DFT results

Crystal & Case & Theory & Remark & Result \\
\hline
OH-terminated amorphous Al$_{2}$O$_{3}$ (7.2 OH nm⁻²) & C atom (bonded to O and 2 C; one of 2 alike) of intact adsorbed acetylacetone (enol), surface coverage 0.90 nm⁻² & r2SCAN on r2SCAN+rVV10 geometries & one small patch, and a learned potential made the glass; the surface is metastable, as it has a lower form & Q$_{Bader}$ of C (ground state) 0.78 e; initial-state ΔBE(C 1s) range across like atoms (max − min) 0.06 eV \\
surface-hydroxylated m-ZrO$_{2}$(-111) (4.5 OH_br/nm²) & C atom (bonded to 3 H and Si; one of 6 alike) of intact adsorbed SiMe3(NHSiMe3), surface coverage 0.75 nm⁻² & r2SCAN on r2SCAN+rVV10 geometries & a bond of the surface opens & Q$_{Bader}$ of C (ground state) -0.74 e; atoms-in-molecules (AIM) charge on C with the core vacancy present and its charge counted -1.41 e; adsorbate's uptake of Bader electrons in response to core ionisation (overstates the charge transfer) 0.10; initial-state ΔBE(C 1s) range across like atoms (max − min) 0.26 eV \\
Ru(0001), with a quarter layer of O in hcp hollows (2×2) & C atom (bonded to 3 H and Si; one of 3 alike) of intact adsorbed trimethyl(pyrrolidino)silane, coverage 0.99 per nm² & r2SCAN on r2SCAN+rVV10 geometries & - & Q$_{Bader}$ of C (ground state) -0.70 e; initial-state ΔBE(C 1s) range across like atoms (max − min) 0.11 eV \\
dried amorphous SiO2, with strained, exposed Si and 1.4 free OH per nm² & C atom (bonded to 3 H and Si; C-Si 1.86 Å; one of 2 alike) of intact adsorbed SiMe3(OEt), coverage 0.69 per nm² & r2SCAN on r2SCAN+rVV10 geometries & one small patch, and a learned potential made the glass; the surface is metastable, as it has a lower form & Q$_{Bader}$ of C (ground state) -0.78 e; atoms-in-molecules (AIM) charge on C with the core vacancy present and its charge counted -1.42 e; adsorbate's uptake of Bader electrons in response to core ionisation (overstates the charge transfer) 0.06; initial-state ΔBE(C 1s) range across like atoms (max − min) 0.15 eV \\
(2×1)-reconstructed Si(100) surface with each dimer atom capped by one Cl & C atom (in CH3; bonded to 3 H, and to Si of the surface) of reacted InMe3 (split into C2H6ClIn (with Cl from the slab, with no bond to the surface) and CH3 (on Si)), surface coverage 0.85 nm⁻² & r2SCAN on r2SCAN+rVV10 geometries & other products may be lower & Q$_{Bader}$ of C (ground state) -0.82 e; atoms-in-molecules (AIM) charge on C with the core vacancy present and its charge counted -1.44 e; adsorbate's uptake of Bader electrons in response to core ionisation (overstates the charge transfer) 0.31 \\
bare w-ZnO(10-10) & C atom (in C4H12HfN2; bonded to 3 H and N; C-N 1.46 Å) of the adsorbed product of the step Hf(NMe2)3* → Hf(NMe2)2* + NMe2* (earlier: Hf(NMe2)4 dissociates at its bond to NMe2), surface coverage 0.75 nm⁻² & r2SCAN on r2SCAN+rVV10 geometries & the product may have lower forms & Q$_{Bader}$ of C (ground state) 0.34 e; atoms-in-molecules (AIM) charge on C with the core vacancy present and its charge counted -0.78 e; adsorbate's uptake of Bader electrons in response to core ionisation (overstates the charge transfer) 0.19 \\
clean W(110) & C atom (in C8H22MoN4; bonded to 3 H and N; one of 5 alike) of reacted Mo(NMe2)4 (split into C8H22MoN4 (on W) and 2 × H (on W)), surface coverage 0.88 nm⁻² & r2SCAN on r2SCAN+rVV10 geometries & other products may be lower & Q$_{Bader}$ of C (ground state) 0.29 e; atoms-in-molecules (AIM) charge on C with the core vacancy present and its charge counted -0.80 e; adsorbate's uptake of Bader electrons in response to core ionisation (overstates the charge transfer) 0.66; initial-state ΔBE(C 1s) range across like atoms (max − min) 0.54 eV \\
Mo(110)-(2×1) with 0.5 ML of O in threefold hollow sites & C atom (in C5H7O2; bonded to 3 H and C; one of 2 alike) of reacted acetylacetone (enol) (split into C5H7O2 (on Mo) and H (on Mo)), surface coverage 0.89 nm⁻² & r2SCAN on r2SCAN+rVV10 geometries & other products may be lower & Q$_{Bader}$ of C (ground state) -0.03 e; atoms-in-molecules (AIM) charge on C with the core vacancy present and its charge counted -1.14 e; adsorbate's uptake of Bader electrons in response to core ionisation (overstates the charge transfer) 0.69 \\
gaseous (tert-butylimido)tris(dimethylamido)tantalum (Ta(NtBu)(NMe2)3) & C atom (bonded to 3 H and N; one of 6 alike), single molecule in vacuum & r2SCAN on r2SCAN+rVV10 geometries & - & Q$_{Bader}$ of C (ground state) 0.40 e; atoms-in-molecules (AIM) charge on C with the core vacancy present and its charge counted -0.73 e; initial-state ΔBE(C 1s) range across like atoms (max − min) 0.33 eV \\
bare amorphous InGaZnO$_{4}$ substrate & C atom (in C4H10In; bonded to 3 H and C; one of 2 alike) of reacted InEt3 (split into C4H10In (on O) and C2H5 (on In)), surface coverage 0.86 nm⁻² & r2SCAN on r2SCAN+rVV10 geometries & one small patch, and a learned potential made the glass; other products may be lower & Q$_{Bader}$ of C (ground state) -0.01 e; atoms-in-molecules (AIM) charge on C with the core vacancy present and its charge counted -1.10 e; adsorbate's uptake of Bader electrons in response to core ionisation (overstates the charge transfer) 0.13; initial-state ΔBE(C 1s) range across like atoms (max − min) 0.13 eV \\
NiAl(110) (clean surface) & C atom (bonded to 2 H and C, and to Ni of the surface; one of 2 alike) of intact adsorbed C2H4, surface coverage 1.08 nm⁻² & r2SCAN on r2SCAN+rVV10 geometries & - & Q$_{Bader}$ of C (ground state) -0.25 e; atoms-in-molecules (AIM) charge on C with the core vacancy present and its charge counted -1.25 e; adsorbate's uptake of Bader electrons in response to core ionisation (overstates the charge transfer) 0.78 \\
bare TiN(100) & C atom (bonded to H, O and C, and to Ti of the surface) of intact adsorbed MeCHO, coverage 0.86 per nm² & r2SCAN on r2SCAN+rVV10 geometries & - & Q$_{Bader}$ of C (ground state) 0.25 e; atoms-in-molecules (AIM) charge on C with the core vacancy present and its charge counted -0.59 e; adsorbate's uptake of Bader electrons in response to core ionisation (overstates the charge transfer) 0.60 \\